First-principles data

compound  space group  system  functional  calculated E<sub>g</sub> [eV]
zirconium orthogermanate  #13  with the lattice vectors of ZrSiO<sub>4</sub>  r2SCAN+D3(BJ)-ATM  4.21